DFT results

crystal	space group	system	observed	functional	remark	result
TaW2Mo	Pm	-	-	optB86b-vdW	-	mean density of states in a window of roughly ±0.2 eV centred on E_F 0.388 states/eV per atom; ⟨v_F⟩ 7.576 10⁵ m/s
VMoSSe3	P3m1	on the lattice of TaMoSSe3	-	PBEsol	-	mean density of states in a window of roughly ±0.2 eV centred on E_F 0.198 states/eV per atom; electron spin polarization in an energy window around E_F -47.67 %; maximum atom-resolved spin moment 1.188 μB
Sr2Ga3Al	Cm	-	-	HSE06	-	mean density of states in a window of roughly ±0.2 eV centred on E_F 0.150 states/eV per atom
Rh4Ni	Immm	-	-	PBEsol+SOC	-	mean density of states in a window of roughly ±0.2 eV centred on E_F 1.539 states/eV per atom
AgGa2Ge	P4/mmm	at the lattice parameters of MgGa2Ge	-	HSE06	doubtful: the k-mesh, or the interpolation on it, may be too coarse	mean density of states in a window of roughly ±0.2 eV centred on E_F 0.305 states/eV per atom; ⟨v_F⟩ 11.53 10⁵ m/s
ScRu2Ga	Fm-3m	on the lattice of ScCu2Ga	-	r2SCAN+SOC	-	mean density of states in a window of roughly ±0.2 eV centred on E_F 1.066 states/eV per atom; ⟨v_F⟩ 3.559 10⁵ m/s
Nb2WMo	Cmm2	-	-	PBEsol	-	mean density of states in a window of roughly ±0.2 eV centred on E_F 0.639 states/eV per atom; ⟨v_F⟩ 6.327 10⁵ m/s; Hill-averaged shear modulus G_H 90.10 GPa; Young's modulus (Voigt–Reuss–Hill average) 239.8 GPa; free-carrier plasma energy averaged over all directions 7.341 eV; (ρλ)_avg over directions 7.177 10⁻¹⁶ Ω m²
WRh3	P63/mmc	-	-	LDA	-	mean density of states in a window of roughly ±0.2 eV centred on E_F 0.753 states/eV per atom
AlAgZn	P-6m2	-	-	vdW-DF3-opt2	-	mean density of states in a window of roughly ±0.2 eV centred on E_F 0.408 states/eV per atom
AgIr7	P4/mmm	-1.5% (110) biaxial strain	-	WC	-	mean density of states in a window of roughly ±0.2 eV centred on E_F 0.860 states/eV per atom
FeV	Pm-3m	(001) plane strained biaxially by -3%, remaining dimensions unchanged	unstrained FeV (CsCl type, ordered, Pm-3m): ordered moment = 1.14 μB (for Fe, approximate, derived from sublattice moments of 80% ordered sample)	rSCAN	doubtful	mean density of states in a window of roughly ±0.2 eV centred on E_F 0.916 states/eV per atom; ⟨v_F⟩ 3.605 10⁵ m/s; electron spin polarization in an energy window around E_F 41.02 %; maximum atom-resolved spin moment 2.034 μB; strain-induced change in total energy 18.53 meV per atom; mean in-plane stress σ_∥ (positive = tensile) -9.438 GPa
Ge3C	C2/m	-	-	HSE06	-	mean density of states in a window of roughly ±0.2 eV centred on E_F 0.025 states/eV per atom
Sr2IrGa	R3m	-	-	vdW-DF-cx	-	mean density of states in a window of roughly ±0.2 eV centred on E_F 0.651 states/eV per atom
PdPt2Sb2	R-3m	+2% uniaxial strain along [1-100], other dimensions held	-	PBEsol	-	mean density of states in a window of roughly ±0.2 eV centred on E_F 0.374 states/eV per atom; strain-induced change in total energy 4.245 meV per atom; longitudinal stress in uniaxial tension (+) or compression (−) 3.386 GPa
CoCu5	Cmmm	-	-	r2SCAN	-	mean density of states in a window of roughly ±0.2 eV centred on E_F 0.337 states/eV per atom; electron spin polarization in an energy window around E_F -18.55 %; maximum atom-resolved spin moment 1.840 μB
Nb5Cu	Cmmm	-	-	vdW-DF-cx	-	mean density of states in a window of roughly ±0.2 eV centred on E_F 1.062 states/eV per atom
CaMnRhP2	I-4m2	uniaxial [100] strain of -1%	-	HSE06	-	mean density of states in a window of roughly ±0.2 eV centred on E_F 0.259 states/eV per atom; strain-induced change in total energy 1.226 meV per atom; longitudinal stress in uniaxial tension (+) or compression (−) -2.659 GPa
Y2HfInN	P4/mmm	-	-	TM	-	mean density of states in a window of roughly ±0.2 eV centred on E_F 0.701 states/eV per atom
rhombohedral LaFeO3	-	(0001) plane strained biaxially by +2.4%, remaining dimensions unchanged	unstrained LaFeO3 (Pnma): ordered moment = 4.6 μB (for Fe)	BEEF-vdW	-	mean density of states in a window of roughly ±0.2 eV centred on E_F 0.518 states/eV per atom; electron spin polarization in an energy window around E_F -51.30 %; maximum atom-resolved spin moment 3.396 μB; strain-induced change in total energy 9.388 meV per atom; mean in-plane stress σ_∥ (positive = tensile) 6.146 GPa
WAs2	P6422	-	-	PBEsol	-	mean density of states in a window of roughly ±0.2 eV centred on E_F 0.477 states/eV per atom
Ga4N3Sb	P3m1	at the lattice parameters of Ga4N3As	-	PBEsol	-	mean density of states in a window of roughly ±0.2 eV centred on E_F 0.346 states/eV per atom
Ba2CaNbO6	C2/m	-	-	r2SCAN-L	-	mean density of states in a window of roughly ±0.2 eV centred on E_F 0.958 states/eV per atom
Cu2CdPbTe4	I-42m	-	-	vdW-DF3-opt1	-	mean density of states in a window of roughly ±0.2 eV centred on E_F 0.280 states/eV per atom
Fe2P-type Pt2Ge	-	-	-	r2SCAN	-	mean density of states in a window of roughly ±0.2 eV centred on E_F 0.202 states/eV per atom
Sc6CuP2	P-62m	-	-	r2SCAN	-	mean density of states in a window of roughly ±0.2 eV centred on E_F 0.610 states/eV per atom; electron spin polarization in an energy window around E_F 42.68 %; maximum atom-resolved spin moment 0.651 μB
ZrCo2BSi	I4mm	-	-	r2SCAN	-	mean density of states in a window of roughly ±0.2 eV centred on E_F 0.462 states/eV per atom; free-carrier plasma energy averaged over all directions 4.411 eV; in-plane Drude plasma frequency 3.685 eV; c-axis Drude plasma frequency 5.587 eV; (ρλ)_avg over directions 12.20 10⁻¹⁶ Ω m²; in-plane ρ_0 × λ (⊥ c) 14.91 10⁻¹⁶ Ω m²
MnHfN2	P3m1	-	-	LDA	-	mean density of states in a window of roughly ±0.2 eV centred on E_F 0.747 states/eV per atom; ⟨v_F⟩ 2.371 10⁵ m/s
Ag8CuNi	Cmmm	-1.5% (001) biaxial strain	-	PBEsol	-	mean density of states in a window of roughly ±0.2 eV centred on E_F 0.329 states/eV per atom; strain-induced change in total energy 3.091 meV per atom; mean in-plane stress σ_∥ (positive = tensile) -2.215 GPa
SnGe	F-43m	at 0.5 GPa	-	TM	-	mean density of states in a window of roughly ±0.2 eV centred on E_F 0.019 states/eV per atom
La2Ag2O5	C2/m	P = 2 GPa	-	PBEsol	-	mean density of states in a window of roughly ±0.2 eV centred on E_F 0.278 states/eV per atom
TiGaSi	Cmcm	-2.4% (001) biaxial strain	-	HISS	-	mean density of states in a window of roughly ±0.2 eV centred on E_F 0.295 states/eV per atom; strain-induced change in total energy 15.73 meV per atom; mean in-plane stress σ_∥ (positive = tensile) -7.577 GPa
YIr2GeP	I4mm	-	-	LAK	-	mean density of states in a window of roughly ±0.2 eV centred on E_F 0.316 states/eV per atom